DFT results

Formula & Space group & Case & Functional & Remark & Result \\
\hline
CrCTe & Pmn21 & +2% biaxial strain in the (010) plane, other dimensions held & MACE-MPA-0 (machine-learned potential) & doubtful: it relaxed to a cell whose proportions differ from the given one's by over 8% & energy difference ΔE with respect to the unstrained lattice 7.153 meV atom⁻¹; mean biaxial stress (tension positive) 3.562 GPa \\
MgZnO$_{2}$ & Cm, monoclinic & +1.5% shear, axes [100] and [010] & PBE & - & energy difference ΔE with respect to the unstrained lattice 0.373 meV atom⁻¹; shear stress component 0.648 GPa \\
BaAg2SnS4 & I222 & -0.5% biaxial strain in the (001) plane & SevenNet-l3i5 (machine-learned potential) & - & energy difference ΔE with respect to the unstrained lattice 0.233 meV atom⁻¹; mean biaxial stress (tension positive) -0.278 GPa \\
Si$_{3}$Ge$_{2}$Sn & P3m1, trigonal & -0.5% isotropic strain within the (0001) plane & LDA & - & energy difference ΔE with respect to the unstrained lattice 0.654 meV atom⁻¹; mean biaxial stress (tension positive) -0.939 GPa \\
NaSi$_{2}$N$_{3}$ & Cmc2$_{1}$, orthorhombic & uniaxial ε_[010] = -2.4%, ε$_{⊥}$ = 0 & PBEsol & - & energy difference ΔE with respect to the unstrained lattice 6.717 meV atom⁻¹; axial stress under uniaxial loading (tensile positive) -8.389 GPa \\
Ag$_{2}$In$_{2}$SeTe$_{3}$ & C2, monoclinic & -1.2% isotropic strain within the (001) plane & PBEsol & - & energy difference ΔE with respect to the unstrained lattice 1.725 meV atom⁻¹; mean biaxial stress (tension positive) -0.673 GPa \\
2H-SiGe & - & +2.4% biaxial strain parallel to (11$\bar{2}$0), zero out-of-plane strain & Tersoff (force field) & - & energy difference ΔE with respect to the unstrained lattice 15.38 meV atom⁻¹; mean biaxial stress (tension positive) 4.578 GPa \\
Sr$_{2}$SbVO$_{6}$ & Pm, monoclinic & uniaxial ε_[100] = +2%, ε$_{⊥}$ = 0 & SevenNet-l3i5 (machine-learned potential) & - & energy difference ΔE with respect to the unstrained lattice 2.683 meV atom⁻¹; axial stress under uniaxial loading (tensile positive) 2.594 GPa \\
Ga7AlP8 & P3m1 & -3% biaxial strain in the (0001) plane, other dimensions held & PET-MAD-S 1.6+D3(BJ) (machine-learned potential) & - & energy difference ΔE with respect to the unstrained lattice 25.60 meV atom⁻¹; mean biaxial stress (tension positive) -7.348 GPa \\
In$_{3}$GaN$_{4}$ & P3m1, trigonal & -0.5% isotropic strain within the (0001) plane & GFN1-xTB (tight binding) & - & energy difference ΔE with respect to the unstrained lattice 0.359 meV atom⁻¹; mean biaxial stress (tension positive) -0.720 GPa \\
Al$_{4}$PAs$_{2}$Sb & Pmm2, orthorhombic & +1% isotropic strain within the (001) plane & GFN1-xTB (tight binding) & - & energy difference ΔE with respect to the unstrained lattice 1.090 meV atom⁻¹; mean biaxial stress (tension positive) 0.765 GPa \\
trigonal Te & P3121 & +2% uniaxial strain along [1-100], other dimensions held & MACE-MPA-0+D3(BJ) (machine-learned potential) & doubtful: it relaxed to a cell whose proportions differ from the given one's by over 8% & energy difference ΔE with respect to the unstrained lattice 2.262 meV atom⁻¹; axial stress under uniaxial loading (tensile positive) 1.141 GPa \\
Hf$_{3}$ZrTi$_{2}$N$_{6}$ & P$\bar{1}$, triclinic & -0.8% isotropic strain within the (001) plane & PET-OMat-S (machine-learned potential) & - & energy difference ΔE with respect to the unstrained lattice 1.925 meV atom⁻¹; mean biaxial stress (tension positive) -3.482 GPa \\
Ti$_{6}$AlSiC$_{4}$ & P$\bar{6}$m2, hexagonal & uniaxial strain ∥ [1$\bar{1}$00]: -1% & PET-OMat-S (machine-learned potential) & - & energy difference ΔE with respect to the unstrained lattice 1.188 meV atom⁻¹; axial stress under uniaxial loading (tensile positive) -3.021 GPa \\
GeSiO4 & Cmmm & +1.6% biaxial strain in the (001) plane & LDA & - & energy difference ΔE with respect to the unstrained lattice 6.299 meV atom⁻¹; mean biaxial stress (tension positive) 7.247 GPa \\
wurtzite BeTe & - & uniaxial ε_[11$\bar{2}$0] = +1.5%, ε$_{⊥}$ = 0 & PBEsol & - & energy difference ΔE with respect to the unstrained lattice 1.745 meV atom⁻¹; axial stress under uniaxial loading (tensile positive) 1.704 GPa \\
Ag4Cu5Sn2Sb & Cm & -4.5% biaxial strain in the (001) plane & PET-MAD-S 1.6 (machine-learned potential) & - & energy difference ΔE with respect to the unstrained lattice 14.08 meV atom⁻¹; mean biaxial stress (tension positive) -3.169 GPa \\
HfZrCN & P-6m2 & -1% biaxial strain in the (0001) plane & MACE-MPA-0 (machine-learned potential) & - & energy difference ΔE with respect to the unstrained lattice 4.452 meV atom⁻¹; mean biaxial stress (tension positive) -5.756 GPa \\
C & R$\bar{3}$m, rhombohedral & -1.2% isotropic strain within the (0001) plane & GFN1-xTB (tight binding) & - & energy difference ΔE with respect to the unstrained lattice 11.96 meV atom⁻¹; mean biaxial stress (tension positive) -18.89 GPa \\
PbSiAs$_{2}$ & R3m, rhombohedral & +1.5% isotropic strain within the (0001) plane & LDA & - & energy difference ΔE with respect to the unstrained lattice 2.082 meV atom⁻¹; mean biaxial stress (tension positive) 0.955 GPa \\
SrCuSb & P6$_{3}$/mmc, hexagonal & +3% isotropic strain within the (0001) plane & vdW-DF2 & - & energy difference ΔE with respect to the unstrained lattice 17.28 meV atom⁻¹; mean biaxial stress (tension positive) 2.986 GPa \\
C54 TiSi$_{2}$ & - & +1.2% isotropic strain within the (001) plane & PET-OMAD-S (machine-learned potential) & - & energy difference ΔE with respect to the unstrained lattice 3.450 meV atom⁻¹; mean biaxial stress (tension positive) 3.284 GPa \\
Ge$_{9}$Si & R3m, rhombohedral & -3.6% isotropic strain within the (0001) plane & LDA & - & energy difference ΔE with respect to the unstrained lattice 35.82 meV atom⁻¹; mean biaxial stress (tension positive) -7.882 GPa \\
Pd$_{3}$Ag$_{3}$Sn$_{2}$ & Pmm2, orthorhombic & +2% isotropic strain within the (001) plane & MACE-MPA-0 (machine-learned potential) & - & energy difference ΔE with respect to the unstrained lattice 4.647 meV atom⁻¹; mean biaxial stress (tension positive) 2.009 GPa \\